r²SCAN+rVV10 gives a shorted SrRuO$_{3}$(001)/BaTiO$_{3}$(001)/SrRuO$_{3}$(001) MFM stack (tetragonal P4mm ferroelectric, RuO$_{2}$ electrode termination) (17 cation planes thick, ending in BaO, cubic perovskite SrRuO3 strained to fit the film, abrupt single-domain model, with Ca in place of all the outermost cations at its top interface, polarized toward the top interface, at the interface that the polarization points toward) (remark: not checked against measurements) an area-normalised count of contacts from film calcium to electrode ruthenium of 25.4 per nm², a minimum Ca(film)–Ru(electrode) interatomic distance d$_{min}$ of 3.37 Å, an average contact length d$_{avg}$ from calcium in the film to ruthenium in the electrode of 3.37 Å, an area-normalised count of contacts from film calcium to electrode strontium of 6.4 per nm², a minimum Ca(film)–Sr(electrode) interatomic distance d$_{min}$ of 3.83 Å and an average contact length d$_{avg}$ from calcium in the film to strontium in the electrode of 3.83 Å.